First-principles data

With r2SCAN+SOC, we obtain for Au6Sn2BiSb3 (Amm2, no. 38) (remark: doubtful: it includes the strain energy of another functional's geometry) a formation enthalpy of -0.04 eV per atom.
Calculations on Ca3Mg2Al (P4/mmm) with PBEsol yield a formation enthalpy of -0.13 eV per atom.